Sc$_6$NiGa$_2$ in P-62m by HSE06 -> electronic DOS in a window of about ±0.4 eV centered on the Fermi energy 0.596 states/eV per atom, degree of spin polarisation around E$_F$ 34.77 %, maximum atom-resolved spin moment 0.351 μ_B